First-principles data

[r2SCAN+rVV10 with independent particles and r2SCAN+rVV10's gap, where absorption reaches 1 per μm] RbK2As (Fm-3m) (remark: by direct transitions alone, 0.07 eV above the indirect gap): photon energy at α = 1 × 10⁴ cm⁻¹ = 1.39 eV
[r2SCAN+rVV10] Zn(OH)I (Cc) (remark: without LO-TO splitting): maximum zone-center phonon frequency (no LO-TO splitting) = 3677 1/cm
[PBEsol] zircon-type TbAsO4: ε(0) = 10
[r2SCAN+rVV10] TiTe (P63/mmc): formation energy from the elements = -0.8 eV/atom